Simulation summary

OH-covered a-SiO2 with 4.1 OH nm⁻², reaction O-H* + O-Hf(C5H5)(NMe2)2* → (O)2Hf(C5H5)(NMe2)* + HNMe2 (later ligand exchange; following O-H* + HfCp(NMe2)3 → O-Hf(C5H5)(NMe2)2* + HNMe2; the grafted Hf is bonded to one O of the surface), slab model with a 1.45 nm² lateral cell
functional: RPBE//r2SCAN+rVV10
remark: r2SCAN+rVV10 missed its lab check on barriers; one patch of a glass that a learned potential made
forward activation energy: 0.48 eV
E_b,rev referenced to the adsorbed products: 0.46 eV
ΔE‡_overall, largest rise from any state to a subsequent one, desorption step included: 0.48 eV

Si(100)-(2×1):H with one H per dimer atom, reaction Ru(cymene)(chd) → Ru(cymene)* + chd (Ru(cymene)(chd) = (1,3-cyclohexadiene)(p-cymene)ruthenium), 1.18 nm² of surface per supercell
functional: optB88-vdW//r2SCAN+rVV10
remark: r2SCAN+rVV10 missed its lab check on barriers; a lower path may exist; crowded by its periodic images
energy barrier with respect to the adsorbed state: 1.37 eV
apparent activation energy relative to the separated reactants: 0.35 eV